Computed values

amorphous silicon oxycarbide with 9% C and no H (modelled as Si42C10O64), reaction Si-O + HF → Si-F + H-O of one molecule with one Si-O bond, at one 1.7 Å bond picked for a low transition state, with the attacked Si bonded to 3 O and 1 C, and the leaving O to 2 Si at an angle of 125° to the bond, before the molecule comes; r²SCAN+rVV10 (remark: the glass is a bond-switching model); net Bader charge of the silicon atom under attack: 3.09 e; q_Bader(leaving O): -1.61 e
Σ53 (6-41)[11-2] symmetric tilt grain boundary in bcc Mo; r2SCAN; minimum Mo-Mo distance: 2.38 Å
O_i in a-In-Ga-O (In:Ga = 1:1), mean over sites, Fermi level at the conduction band minimum, against ½O2; HSE06 (relaxed in HSE06) (remark: a learned potential made the glass; not checked against measurements, and a related check on crystals missed); energy required to form the defect in charge state 0: 1.10 eV; energy required to form the defect in charge state -1: 0.48 eV; energy required to form the defect in charge state -2: -0.82 eV
interstitial O at the metastable form of the coincidence interface of NiAl(110) with N-terminated wurtzite AlN(000-1), most stable site, one solute atom per 0.93 nm², matched at 8:11 surface cells, rotated by 12.4°, AlN strained by 3.7% and -2.7%; r2SCAN (remark: an idealized interface, with no sites tried inside the AlN; the clean interface may be only metastable); shortest O-Al distance from the solute: 1.83 Å; shortest O-Ni distance from the solute: 2.04 Å; q_Bader of the O solute: -1.74 e; Voronoi volume of the O solute: 10.1 Å^3
a-InGaZnO (In:Ga:Zn = 2:1:2), Zn atom (bonded to 4 O at 1.87 to 2.12 Å), defect-free, quenched sample 2; r²SCAN with semicore states (remark: such values missed their lab check; a learned potential made the glass; the sign means little, as η is near 1); nuclear quadrupole coupling constant C_Q of ⁶⁷Zn: 34.2 MHz
the gas-phase ion-pair formation e⁻ + HONO → N(OH)⁺ + O⁻ + e⁻, parent molecule: nitrous acid; PBE0-D3(BJ)//ωB97X-D3(BJ) (remark: not checked against measurements); thermochemical threshold at 0 K: 13.87 eV
w-aluminium nitride, W dopant on an Al site (W(Al)), in its lowest form at each charge; HSE06 (remark: not checked against measurements); (+3/+2) charge transition level above the VBM: 1.62 eV; pressure coefficient of ε(+3/+2) − EV: -10 meV/GPa; rate of change with pressure of EC − ET for the (+3/+2) level: 53 meV/GPa
4H-SiC (P63mc) with Sn on 6.25% of the Si sites (3.0×10²¹ cm⁻³), periodic array of neutral dopants, site beside 4 C (hexagonal), at the undoped r2SCAN lattice, a competing form, moved to the site beside 4 C (quasi-cubic), site symmetry 3m; r2SCAN (remark: not checked against measurements); E − E(preferred form, site symmetry 3m): 0.06 eV; average first-shell distance around tin: 2.055 Å; shortest bond length around Sn: 2.048 Å; maximum nearest-neighbour distance of Sn: 2.075 Å; displacement Δr of Sn relative to the host lattice site: 0.03 Å
elemental ruthenium (space group P6_3/mmc, No. 194), suspended (10-10)-oriented film, 0.7 nm in thickness,, 6 atomic layers, both faces Ru-terminated and cut 0.78 Å above the next layer; r2SCAN (remark: not checked against measurements; magnetic here, unlike the bulk, perhaps spuriously); per-atom excess energy E_exc vs. bulk (0 K): 0.755 eV/atom; effective surface energy γ_eff at 0 K (excess energy per nominal area): 3.14 J/m^2
InGaZnO4 (space group P2/m), Au on Ga's site, with its cations ordered, in its lowest form at each charge; HSE06 (remark: the supercell may bias an open shell's anisotropy; not checked against measurements); rate of change of the formation energy with equibiaxial tensile strain in (001), charge +1, Fermi level at the top of the valence band: -56 meV/%; formation energy strain slope, uniaxial tension ∥ [100], q = +1, EF − E_VBM = 0: 28 meV/%
GaN with dual cation substitution by Li (4.17%) and Zr (8.33%) in the layered-hexagonal (h-BN-type) phase, layers held planar, stress-free, one quasi-random Ga42Zr4Li2N48 cell; r2SCAN (remark: not checked against measurements); E − Ewz: 371.1 meV per formula unit
zinc-blende carborundum, Gd dopant on a C site (Gd(C)), charge +3, Gd relaxed off the site, no free-carrier scattering, 1e20 defects/cm³; PBEsol (partly with r²SCAN force constants) + T-matrix and Boltzmann transport (remark: the same calculation in r2SCAN missed its lab check on dopants that give free carriers; the defect's scattering is probably a little low; from a small supercell, whose images affect the defect strongly); average defect scattering rate of 2 THz phonons from the force-constant difference alone: 0.60 ns⁻¹; average defect scattering rate of 3 THz phonons from the force-constant difference alone: 5.7 ns⁻¹; average defect scattering rate of 4 THz phonons from the force-constant difference alone: 150 ns⁻¹; average defect scattering rate of 6 THz phonons from the force-constant difference alone: 150 ns⁻¹; average defect scattering rate of 8 THz phonons from the force-constant difference alone: 210 ns⁻¹; average defect scattering rate of 12 THz phonons from the force-constant difference alone: 200 ns⁻¹
pristine (0001) face of the α polymorph of Al2O3, ordered monolayer of the amine C8H19N (R-NH2 → RNH2*, R = octyl), 3.41 molecules per nm², 2 per cell; r²SCAN+rVV10 on rev-vdW-DF2 geometries (remark: this kind of calculation missed its lab check; such changes were mostly too negative); change in work function after coating, taken as the vacuum-level step with band bending neglected: -2.41 eV
β-Si3N4(10-10) with 4.5 NH2/nm² and 4.5 NH/nm², band of the bend of NH bonded to two Si (mixed with the antisymmetric Si-N stretch of NH bonded to two Si; 6 modes per cell), 1.3 nm² cell; PBEsol (remark: not checked against measurements; rough, from few k-points); total in-plane IR intensity per cell (both components added): 1300 km/mol
the reaction Ta(CH3)3Cl2* + SiCl3* → Ta(CH3)3Cl* + SiCl4* on Si-terminated TaSi2(10-12); harmonic transition-state theory on RPBE//rev-vdW-DF2; log10(kf/s⁻¹) at 200 °C, per site at unit coverages: -3.7; log10(kf/s⁻¹) at 300 °C, per site at unit coverages: -0.7; log10(kf/s⁻¹) at 400 °C, per site at unit coverages: 1.4; common logarithm of the rate constant of the back reaction in s⁻¹ per site, at 300 °C and unit coverages: -3.7
8-formula-unit anatase TiO2 cell containing 2 substitutional Ga_Ti and 2 interstitial Li_i, lowest arrangement found, stress-free, space group P-1, the ideal anatase cell's axes a ≤ b, single domain at 0 K and fixed strain; PBEsol (remark: the same calculation in r2SCAN+rVV10 missed its lab check); relative permittivity εr in the a direction from the D–E chord between ±1 MV/cm: 87.4; dielectric polarisation induced along a by a 1 MV cm⁻¹ field: 7.65 μC cm⁻²; energy-storage density W at E = 1 MV/cm (E ∥ a): 3.55 J/cm³